First-principles data

[r2SCAN] Hf4 In1 Zr3 (space group Immm): theoretical band gap = 0.00 eV
[r2SCAN] Cs4 O19 S4 V2 (space group P-1): theoretical band gap = 2.16 eV